First-principles data

With rev-vdW-DF2, we obtain for CH3NC(CH3)NCH2 on Ru(10-15) with 17.7 preadsorbed Si atoms per nm² (slab area 1.35 × 10⁻¹⁴ cm² per cell) (remark: an adsorbed state may be short-lived; the layer is metastable) a net Bader charge of the adsorbate of -1.46 e, a Δφ on adsorption of -0.96 eV and a highest harmonic vibrational frequency of the adsorbate of 3076 cm^-1.

Calculations on As on Se's site at the I2 stacking fault on (0001) in CdSe (P63mc) (charge -1, relative to its site in the bulk on the polar fault's lower-energy side) with r2SCAN (VASP) (remark: not checked against measurements; uncertain by about 0.01 eV from the potential step across the fault) yield a site energy E_site in cubic (ABC) stacking at a distance of 0.4 Å from the central plane of the fault in the anion-face direction of 0.012 eV, a relative energy of the site with local cubic stacking 3.1 Å from the fault midplane on the cation-face side of -0.004 eV, an E_site (hexagonal stacking, 4.0 Å from the fault midplane toward the anion face) of 0.041 eV and an E_site (hexagonal stacking, 11.1 Å from the fault midplane toward the anion face) of 0.051 eV.

With PBEsol, we obtain for the band of the umbrella of CH3 bonded to C (6 modes per cell) at the reacting site after the step N-H* + Mo(NtBu)2(NMe2)2 → N-Mo(NtBu)2(NMe2)* + HNMe2 on β-Si3N4(0001) with 6.0 NH2 and 6.0 NH per nm² (1.5 nm² cell) (remark: not checked against measurements; the product may have lower forms) an out-of-plane IR intensity per cell of 18 km/mol.

With PBE0-D3(BJ)/SMD//B3LYP-D4, we obtain for Si-O bond breaking by H3PO4(aq) plus H3O⁺(aq) in SiO2 modeled as a Si(OSiH3)F2-OSiH3 cluster (extra explicit H2O: 3, etchant: 1 mol/L, preassociated, mechanism: associative) (remark: this method missed its lab check) a G(reactant complex) − G(separated reactants) at 25 °C of 33.6 kJ/mol, a relative Gibbs energy of TS1 (Si-O formation, 25 °C, separated reactants taken as zero) of 66.8 kJ/mol, a G_rel of intermediate 2 (adduct, 25 °C, reference: reactants at infinite separation) of 54.7 kJ/mol, a Gibbs free energy of the third intermediate (adduct) relative to the separated reactants at 25 °C of 67.4 kJ/mol and a free energy of the third transition state (Si-O bond breaking) with respect to the isolated reactants at 25 °C of 71.8 kJ/mol.